DFT results

Task: estimate the DFT (PBEsol) result for BiSb3Nb4O16 in P1, triclinic (remark: doubtful: the cell isn't fully relaxed).
Answer: ΔHf -2.15 eV atom⁻¹

Q: What does RPA@r2SCAN give for TiSnTaS6 in P3m1, trigonal (remark: doubtful: it includes the strain energy of another functional's geometry)?
A: The ΔHf is -1.07 eV atom⁻¹.

Task: estimate the MS1 result for Rb2SrSe2O8 in R-3m.
Answer: ΔHf -1.65 eV atom⁻¹

Task: estimate the BLYP result for Rb2Mg2PSb in P4mm, tetragonal.
Answer: ΔHf -0.68 eV atom⁻¹

Task: estimate the DFT (PBEsol) result for Pb5SnTe6 in P-3m1, trigonal.
Answer: ΔHf -0.36 eV atom⁻¹

Task: estimate the DFT (PBEsol) result for LiLuTe2 in R-3m.
Answer: ΔHf -1.24 eV atom⁻¹

Task: estimate the SOGGA result for KAgZnSeS in P-1, triclinic.
Answer: ΔHf -0.65 eV atom⁻¹

Q: What does RPA@r2SCAN give for Hf2TiRh in P4/mmm, tetragonal?
A: The ΔHf is -0.42 eV atom⁻¹.